Simulation summary

r2SCAN meta-GGA run on SrCa2F6 (space group I4/mmm, tetragonal) finished: average Sr vibrational frequency ωav = 160 cm⁻¹, average Ca vibrational frequency ωav = 219 cm⁻¹, average F vibrational frequency ωav = 264 cm⁻¹
r²SCAN+U run on Y4MgV3O12 (space group P-1, triclinic) finished: average Y vibrational frequency ωav = 178 cm⁻¹, average Mg vibrational frequency ωav = 353 cm⁻¹, average V vibrational frequency ωav = 315 cm⁻¹, average O vibrational frequency ωav = 427 cm⁻¹
r2SCAN meta-GGA run on YGaSi (space group Imma, orthorhombic) finished: average Y vibrational frequency ωav = 137 cm⁻¹, average Ga vibrational frequency ωav = 167 cm⁻¹, average Si vibrational frequency ωav = 288 cm⁻¹
r²SCAN+U+rVV10 run on MnC4H4O4·4H2O (space group P-1, triclinic) finished: average Mn vibrational frequency ωav = 181 cm⁻¹, average H vibrational frequency ωav = 1676 cm⁻¹, average C vibrational frequency ωav = 902 cm⁻¹, average O vibrational frequency ωav = 438 cm⁻¹